Computed values

Compound & Symmetry & Case & Functional & Remark & Electron affinity (EA) [eV] \\
\hline
In₄AlN₂As₃ (11-20) surface & R3m & film thickness 7.8 Å & r²SCAN+rVV10 & - & 4.5 \\
YSc₂N₃ (100) surface & Cmcm & film thickness 5.7 Å & TASK & - & 1.1 \\
MnSnS4 & - & sheet & N12-SX & - & 5.9 \\
In₂TeS₄ (100) surface & I4/m & film thickness 14.5 Å & SCAN & - & 4.6 \\
Y2S2Se & Immm & (100) surface, 12.0 Å film & DFT-PBEsol & - & 3.3 \\
HfTi₂VO₈ & - & slab model of the (001) surface, film thickness ~10 Å, plane indexed on the ordered lattice & DFT-HSE06 & doubtful & 5.5 \\
InSb₃STe₅ & Cm & nanosheet, 2 monolayers & PBEsol+D3 & doubtful & 4.8 \\
cotunnite (lead dichloride) & - & (110) surface plane, film thickness 5.4 Å & DFT-PBEsol & - & 3.2 \\
TiGeO₄ (110) surface & C2/m & film thickness 3.5 Å & r²SCAN+D3(BJ) & - & 4.8 \\
Mg₂C₃ (dimagnesium tricarbide) & Pnnm & (001) surface plane, film thickness 3.7 Å & AM05 & - & 1.8 \\
Fr₅HF₄ (001) surface & I4/m & film thickness 9.2 Å & DFT-PBEsol & - & 0.8 \\
MgHg₄SeTe₄ (100) surface & Imm2 & film thickness 9.1 Å & MGGAC & - & 4.0 \\
CdSn₅O₆ & Pm & nanosheet, number of layers: 1 & r²SCAN+D3(BJ) & doubtful & 3.3 \\
PtNiS₄ & P2/m & nanosheet, 2 monolayers & N12-SX & doubtful: this k-mesh is coarse for a metal & 5.2 \\
MnSn₄Te₅ (110) surface & I4 & film thickness 6.9 Å & DFT-HSE06 & not the ground state & 3.3 \\
Ag₂HfCl₆ & - & nanosheet & HSE12 & - & 3.7 \\